Calculated properties

Hf2PtAu (space group P2_1/m, No. 11) was studied in LDA, where its density of states within about 0.2 eV of the Fermi energy equals 0.647 states/eV per atom.
Within r2SCAN, the WTaAs3(0 0 1) surface (space group C2/m, No. 12) (t_film = 8.0 Å) is found to have a density of states within about 0.2 eV of the Fermi energy of 0.497 states/eV per atom.
The (100) surface of CaPtZnAl2 (space group I4mm) (8.2 Å film) was studied in PBEsol, where its density of states within about 0.2 eV of the Fermi energy equals 0.621 states/eV per atom.
the Rh4Ni3Ge(1 0 0) surface (space group I4/mmm, No. 139) (t_film = 9.5 Å) was studied in r2SCAN (remark: doubtful), where its density of states within about 0.2 eV of the Fermi energy equals 0.945 states/eV per atom, its spin polarization around the Fermi energy equals -42.08 % and its largest on-site spin moment equals 1.085 Bohr magnetons.